At the harmonic transition-state theory on RPBE//rev-vdW-DF2 level, the reaction Ru(Me-amd)* → Ru* + Me-amd* on Ru(0001) (Me-amd: N,N'-dimethylacetamidinate) shows a base-10 logarithm of the forward reaction rate constant in s⁻¹ at 200 °C of 10.4, a base-10 logarithm of the forward reaction rate constant in s⁻¹ at 300 °C of 10.8, a base-10 logarithm of the forward reaction rate constant in s⁻¹ at 400 °C of 11.1 and a log10 of the backward rate constant in site⁻¹ s⁻¹ at 300 °C and unit coverages of 8.2.
According to r2SCAN+rVV10, the initially bare AlN(101̄0) surface at HF coverage of 2.2 nm⁻² (0.93 nm^2 surface supercell) has a ⟨q_Bader⟩, added F, CN_Al = 1 of -0.90 e and a d_F-Al (avg.), added F bound to 1 Al of 1.675 Å.